YHf3N4 (yttrium hafnium nitride) [#65], spin-orbit: if heavy by the Boltzmann equation for a metal (r2SCAN, scaled by Ziman's formula, with PBEsol's spin-orbit correction) => r2SCAN Ziman electron-phonon resistivity at 77 K, SOC-corrected where applicable 1.99 micro-ohm cm
PaIn [P-6m2] by the Boltzmann equation for a metal (r2SCAN, scaled by Ziman's formula, with PBEsol's spin-orbit correction) => r2SCAN Ziman electron-phonon resistivity at 77 K, SOC-corrected where applicable 2.12 micro-ohm cm
Hf6NiTe2 (hafnium nickel telluride) [#189] by the Boltzmann equation for a metal (r2SCAN, scaled by Ziman's formula, with PBEsol's spin-orbit correction) => r2SCAN Ziman electron-phonon resistivity at 77 K, SOC-corrected where applicable 7.88 micro-ohm cm
Ta3Al2C [P4132] by the Boltzmann equation for a metal (r2SCAN, scaled by Ziman's formula, with PBEsol's spin-orbit correction) => r2SCAN Ziman electron-phonon resistivity at 77 K, SOC-corrected where applicable 13.77 micro-ohm cm
TaWB2 (tantalum tungsten boride) [#38] by the Boltzmann equation for a metal (r2SCAN, scaled by Ziman's formula, with PBEsol's spin-orbit correction) => r2SCAN Ziman electron-phonon resistivity at 77 K, SOC-corrected where applicable 1.68 micro-ohm cm
Th3Cd2C (thorium cadmium carbide) [#65] by the Boltzmann equation for a metal (r2SCAN, scaled by Ziman's formula, with PBEsol's spin-orbit correction) => r2SCAN Ziman electron-phonon resistivity at 77 K, SOC-corrected where applicable 13.02 micro-ohm cm
mitrofanovite Pt3Te4 by the Boltzmann equation for a metal (r2SCAN, scaled by Ziman's formula, with PBEsol's spin-orbit correction) => r2SCAN Ziman electron-phonon resistivity at 77 K, SOC-corrected where applicable 4.59 micro-ohm cm
Sc2AsTe [P63/mmc], spin-orbit: if heavy by the Boltzmann equation for a metal (r2SCAN, scaled by Ziman's formula, with PBEsol's spin-orbit correction) => r2SCAN Ziman electron-phonon resistivity at 77 K, SOC-corrected where applicable 3.27 micro-ohm cm
Hf3Se2 (hafnium selenide) [#139] by the Boltzmann equation for a metal (r2SCAN, scaled by Ziman's formula, with PBEsol's spin-orbit correction) => r2SCAN Ziman electron-phonon resistivity at 77 K, SOC-corrected where applicable 5.81 micro-ohm cm
Rb-Au-Cd compound Rb2AuCd [#160] by the Boltzmann equation for a metal (r2SCAN, scaled by Ziman's formula, with PBEsol's spin-orbit correction) => r2SCAN Ziman electron-phonon resistivity at 77 K, SOC-corrected where applicable 5.05 micro-ohm cm
La-Ir-Cu compound La2IrCu3 [#166], spin-orbit: if heavy by the Boltzmann equation for a metal (r2SCAN, scaled by Ziman's formula, with PBEsol's spin-orbit correction) => r2SCAN Ziman electron-phonon resistivity at 77 K, SOC-corrected where applicable 26.18 micro-ohm cm
Sc6OsSb2 [P-62m] by the Boltzmann equation for a metal (r2SCAN, scaled by Ziman's formula, with PBEsol's spin-orbit correction) => r2SCAN Ziman electron-phonon resistivity at 77 K, SOC-corrected where applicable 50.65 micro-ohm cm
ZrSi2-type HfSi2 by the Boltzmann equation for a metal (r2SCAN, scaled by Ziman's formula, with PBEsol's spin-orbit correction) => r2SCAN Ziman electron-phonon resistivity at 77 K, SOC-corrected where applicable 1.94 micro-ohm cm
Sc4GeTe3 [#65] by the Boltzmann equation for a metal (r2SCAN, scaled by Ziman's formula, with PBEsol's spin-orbit correction) => r2SCAN Ziman electron-phonon resistivity at 77 K, SOC-corrected where applicable 5.31 micro-ohm cm
K-Li-Au compound K3LiAu8 [#160] by the Boltzmann equation for a metal (r2SCAN, scaled by Ziman's formula, with PBEsol's spin-orbit correction) => r2SCAN Ziman electron-phonon resistivity at 77 K, SOC-corrected where applicable 7.36 micro-ohm cm
ScHfRh2 [Fm-3m] by the Boltzmann equation for a metal (r2SCAN, scaled by Ziman's formula, with PBEsol's spin-orbit correction) => r2SCAN Ziman electron-phonon resistivity at 77 K, SOC-corrected where applicable 3.40 micro-ohm cm
Mg-Tl compound Mg2Tl [#189] by the Boltzmann equation for a metal (r2SCAN, scaled by Ziman's formula, with PBEsol's spin-orbit correction) => r2SCAN Ziman electron-phonon resistivity at 77 K, SOC-corrected where applicable 5.56 micro-ohm cm
YPt2In [P63/mmc] by the Boltzmann equation for a metal (r2SCAN, scaled by Ziman's formula, with PBEsol's spin-orbit correction) => r2SCAN Ziman electron-phonon resistivity at 77 K, SOC-corrected where applicable 5.54 micro-ohm cm
Zr2PtSi2 [C2/m], spin-orbit: if heavy by the Boltzmann equation for a metal (r2SCAN, scaled by Ziman's formula, with PBEsol's spin-orbit correction) => r2SCAN Ziman electron-phonon resistivity at 77 K, SOC-corrected where applicable 12.04 micro-ohm cm
BiZr2O2 (bismuth zirconium oxide) [#139] by the Boltzmann equation for a metal (r2SCAN, scaled by Ziman's formula, with PBEsol's spin-orbit correction) => r2SCAN Ziman electron-phonon resistivity at 77 K, SOC-corrected where applicable 6.84 micro-ohm cm
ThAuAl2 [Cmcm] by the Boltzmann equation for a metal (r2SCAN, scaled by Ziman's formula, with PBEsol's spin-orbit correction) => r2SCAN Ziman electron-phonon resistivity at 77 K, SOC-corrected where applicable 5.01 micro-ohm cm
SrZnIn2Sn [I4mm] by the Boltzmann equation for a metal (r2SCAN, scaled by Ziman's formula, with PBEsol's spin-orbit correction) => r2SCAN Ziman electron-phonon resistivity at 77 K, SOC-corrected where applicable 7.78 micro-ohm cm
Tl-Pb compound Tl5Pb4 [#139] by the Boltzmann equation for a metal (r2SCAN, scaled by Ziman's formula, with PBEsol's spin-orbit correction) => r2SCAN Ziman electron-phonon resistivity at 77 K, SOC-corrected where applicable 17.36 micro-ohm cm
Os7B3 (osmium boride) [#186] by the Boltzmann equation for a metal (r2SCAN, scaled by Ziman's formula, with PBEsol's spin-orbit correction) => r2SCAN Ziman electron-phonon resistivity at 77 K, SOC-corrected where applicable 30.46 micro-ohm cm